Simulation summary

Calculations on a neutral Sb vacancy (site 1 of 2) in Ga7P2As3Sb2 (P1) (28-atom cell) with r2SCAN-L yield a theoretical HOMO-LUMO energy gap ΔE_HL of 0.000 eV. With HSE12s, we obtain for a (0001)-oriented hexagonal YH3O3 surface (P63/m) (film thickness 8.7 Å) a theoretical energy gap of 5.65 eV. With r2SCAN, we obtain for a neutral palladium-site vacancy in tetragonal UPdSb2 (P4/nmm) (32 atoms/cell) a spin polarization P close to the Fermi level of 1.38 %, a total spin magnetic moment of the cell of 0.395 μB and a largest single-site spin moment (m_max) of 2.290 μB. Calculations on Y4N2BrCl5 (Cm) with TPSS yield a theoretical energy gap of 2.06 eV. Calculations on rhombohedral Sc4SbAs3O12 (R3m) with PBEsol yield a mean clamped-ion dielectric constant of 4.255, an orientationally averaged refractive index in the long-wavelength limit of 2.063 and a birefringence (n_e − n_o) of -0.134. Calculations on cadmium at the zinc position (site 2 of 3) in orthorhombic BaZn5 (Cmcm) (1 out of 20) with PBEsol yield a substitution energy of 0.24 eV. Calculations on the (100) surface of TiNi5Cu2 (I4/mmm) (5.4 Å film) with r2SCAN+rVV10 yield a workfunction of 4.85 eV. With r2SCAN, we obtain for a (11-20)-oriented trigonal AgAuPdSn surface (P3m1) (film thickness 9.2 Å) a density of states within about 0.2 eV of the Fermi energy of 0.339 states/eV per atom. Calculations on a (10-10)-oriented trigonal AlGeO3 surface (P-31m) (film thickness 8.4 Å) with PBEsol yield an IP of 6.67 eV. Calculations on monoclinic Li6Ce2Bi3As (Cm) with r2SCAN (remark: doubtful: it includes the strain energy of another functional's geometry) yield a Li3CeAs2–Li3CeBi2 mixing energy (P-3m1 endmembers as reference) of 19.32 meV atom⁻¹. With rev-vdW-DF2, we obtain for a neutral hafnium-on-yttrium antisite (site 1 of 2) in monoclinic CaY2HfP4 (P2/m) (32-atom supercell, referenced to the pure elements) (remark: doubtful: it includes the strain energy of another functional's geometry) a formation energy E_f of 1.28 eV. With r2SCAN-L, we obtain for a neutral zirconium-on-zinc antisite in tetragonal Zr2MnZn (P4/mmm) (32 atoms/cell) a density of states within about 0.4 eV of the Fermi energy of 0.948 states/eV per atom.